First-principles data

intermetallic PtAu3 (space group C2/m, monoclinic) (+2.4% (001) biaxial strain, out-of-plane dimension fixed) was studied in PBEsol (remark: without LO-TO splitting), where its highest optical phonon frequency at Γ equals 145 cm⁻¹.
Within HSE06, Ca2HfOS3 (space group Immm, orthorhombic) (remark: without LO-TO splitting) is found to have a highest optical phonon frequency at Γ of 524 cm⁻¹.
TaTiSiC3 (space group P3m1, trigonal) was studied in PBEsol (remark: without LO-TO splitting), where its highest optical phonon frequency at Γ equals 754 cm⁻¹.
Within SevenNet-l3i5 (machine-learned potential), intermetallic Ba2PtAu (space group Amm2, orthorhombic) (6 GPa) (remark: without LO-TO splitting) is found to have a highest optical phonon frequency at Γ of 111 cm⁻¹.
Within PET-OMAD-S (machine-learned potential), intermetallic BaBi (space group P-6m2, hexagonal) (remark: without LO-TO splitting) is found to have a highest optical phonon frequency at Γ of 97 cm⁻¹.
MgY2ScAs (space group P4/mmm) was studied in PBEsol (remark: without LO-TO splitting), where its highest optical phonon frequency at Γ equals 379 cm⁻¹.
In3AlSbAs3 (space group Pmm2, orthorhombic) was studied in PET-OMAD-S (machine-learned potential) (remark: without LO-TO splitting), where its highest optical phonon frequency at Γ equals 321 cm⁻¹.
Mo4SnPN2 (space group P-6m2, hexagonal) was studied in MACE-MPA-0 (machine-learned potential) (remark: doubtful: it relaxed to a cell whose proportions differ from the given one's by over 8%; without LO-TO splitting), where its highest optical phonon frequency at Γ equals 400 cm⁻¹.
the potassium thallium gallium selenide K2TlGaSe6 (space group Cm, monoclinic) was studied in r2SCAN (remark: without LO-TO splitting), where its highest optical phonon frequency at Γ equals 215 cm⁻¹.
Within HSE06, Ga5PAs2Sb2 (space group Imm2, orthorhombic) (remark: without LO-TO splitting) is found to have a highest optical phonon frequency at Γ of 341 cm⁻¹.
NbPt2S2Se4 (space group P3m1, trigonal) was studied in r²SCAN+D3(BJ) (remark: without LO-TO splitting), where its highest optical phonon frequency at Γ equals 349 cm⁻¹.
MgZn5Te6 (space group P3m1) was studied in PBEsol (remark: without LO-TO splitting), where its highest optical phonon frequency at Γ equals 288 cm⁻¹.
TiZr2S3Se3 (space group P3m1, trigonal) was studied in rVV10 (remark: without LO-TO splitting), where its highest optical phonon frequency at Γ equals 321 cm⁻¹.
the yttrium scandium silicide Y2ScSi6 (space group P6/mmm, hexagonal) was studied in PET-OMAD-S (machine-learned potential) (remark: without LO-TO splitting), where its highest optical phonon frequency at Γ equals 478 cm⁻¹.
Within PET-OMAD-S+D3(BJ) (machine-learned potential), AlSCl (space group P3m1, trigonal) (+1% [1-100] uniaxial strain) (remark: without LO-TO splitting) is found to have a highest optical phonon frequency at Γ of 570 cm⁻¹.
Within PBEsol, the silver bromide AgBr3 (space group R-3m, rhombohedral) (remark: without LO-TO splitting) is found to have a highest optical phonon frequency at Γ of 178 cm⁻¹.